AuNiPd2 (space group No. 156) by LDA => magnetic moment per atom 0.28 μ_B/atom
MnPd5As (space group No. 123), -1% biaxial strain in the (001) plane by PBEsol (remark: not the ground state) => V/N 15.0 Å³ per atom
Ag3SbO4 (space group No. 218) by PBEsol => density of states N(E) averaged over approximately EF ± 0.4 eV 0.397 states/eV per atom
Ta3TiW2Pt2 (space group I4mm) by HSE06 => V/N 16.5 Å³ per atom
Cs2ThBr6 (space group Fm-3m) by MACE-MPA-0 (machine-learned potential) => V/N 43.4 Å³ per atom
HfPd2Se6 (space group No. 12), +2% biaxial strain in the (010) plane, other dimensions held by r²SCAN+rVV10 => strain energy per atom 4.244 meV per atom, mean biaxial stress (tension positive) 1.407 GPa
Mn4SnSe8 (space group No. 166), spins alternating (10-10) planes by PBEsol => density of states N(E) averaged over approximately EF ± 0.4 eV 0.582 states/eV per atom, spin polarization near the Fermi level 15.13 %, maximum local spin moment 3.370 μB, energy relative to the FM-initialized state 23.18 meV per Mn atom
Hf2PdO (space group No. 63) by SevenNet-l3i5 (machine-learned potential) (remark: without LO-TO splitting) => highest optical phonon frequency at Γ 470 cm-1